DFT results

Formula; Space group; Method; Remark; E_f [eV per atom]
trigonal GaAl3N2Sb2; P3m1, no. 156; r2SCAN+D3(BJ); doubtful: it includes the strain energy of another functional's geometry; -0.3
RbCsBr2; R-3m; hybrid DFT (HSE06); -; -1.9
NaLaSeS; C2/m; mBEEF; -; -2.0
tetragonal Co-Ni-Ga compound CoNi2Ga3; P4/mmm, no. 123; DFT (LDA); -; -0.4
cubic Nb-Rh compound NbRh; Pm-3m, no. 221; MS2; -; -0.2
trigonal CuAsSe; P-3m1, no. 164; DFT (LDA); doubtful: it includes the strain energy of another functional's geometry; 0.0
tetragonal copper tin telluride Cu3SnTe4; I-42m, no. 121; mBEEF; doubtful: it includes the strain energy of another functional's geometry; -0.2
orthorhombic SrAg2GeS4; I222, no. 23; optB86b-vdW; doubtful: it includes the strain energy of another functional's geometry; -0.9
orthorhombic lanthanum yttrium carbide La3YC8; Immm, no. 71; DFT-PBEsol; -; -0.1
Ca3NAs; P63/mmc; WC; doubtful: it includes the strain energy of another functional's geometry; -1.1
monoclinic Sr3CaSiGeO8; C2, no. 5; hybrid DFT (HSE06); -; -2.8
orthorhombic Li3VS2Se2; Cmm2, no. 35; vdW-DF2; -; -1.2
monoclinic indium gallium oxide InGa3O6; Cm, no. 8; RPA@r2SCAN; -; -2.1
trigonal tungsten platinum sulfide WPt3S8; P-3m1, no. 164; RPA@r2SCAN; -; -0.5
rhombohedral NbBSe; R-3m, no. 166; HSE06+D3(BJ); -; -1.0
In4GaSb5; Imm2; vdW-DF3-opt2; doubtful: it includes the strain energy of another functional's geometry; -0.1
rhombohedral potassium lead mercury chloride K2PbHgCl6; R3, no. 146; DFT (LDA); doubtful: it includes the strain energy of another functional's geometry; -1.5
Ba2In2O5; Ima2; MACE-MPA-0 (machine-learned potential); -; -2.2
tetragonal scandium titanium gallium carbide Sc2TiGaC; P4/mmm, no. 123; DFT (r2SCAN); -; -0.8
orthorhombic Y-Zr-In compound Y2ZrIn2; Immm, no. 71; AM05; doubtful: it includes the strain energy of another functional's geometry; -0.3
monoclinic PbCd4TeSe4; Cm, no. 8; DFT-PBEsol; -; -0.5
orthorhombic Nb-Au-Li compound NbAuLi; Cmme, no. 67; r2SCAN+SOC; doubtful: it includes the strain energy of another functional's geometry; -0.3
monoclinic Pb5Te3SSe; Cm, no. 8; hybrid DFT (HSE06); -; -0.5
trigonal Al2AsSb; P3m1, no. 156; DFT (r2SCAN); -; -0.4
cubic Ir-Co-Al compound IrCoAl2; Fm-3m, no. 225; DFT-PBEsol; -; -0.8
hexagonal titanium molybdenum telluride TiMoTe4; P-6m2, no. 187; rMS-RPBEl; doubtful: it includes the strain energy of another functional's geometry; -0.4
MgScPtCu; F-43m; PET-OMAD-S (machine-learned potential); -; -0.7
monoclinic SnPb2SiO8; P2/m, no. 10; DFT-PBEsol; -; -1.4
tetragonal Pb4CdS3Se2; I4mm, no. 107; r2SCAN+SOC; -; -0.6
trigonal titanium hafnium tungsten carbide Ti2Hf3WC3; P3m1, no. 156; DFT (r2SCAN); -; -0.6
orthorhombic Mn-Co-Ru-Sn compound Mn2CoRu3Sn2; Fmmm, no. 69; DFT (r2SCAN); -; -0.1
orthorhombic zinc antimonide ZnSb2; Pna21, no. 33; DFT (r2SCAN); -; -0.1